First-principles data

| compound | symmetry | theory | lowest optical phonon at the zone centre (negative if imaginary) [cm⁻¹] |
|---|---|---|---|
| In2AlSb3 | Imm2 | r²SCAN | 44.61 |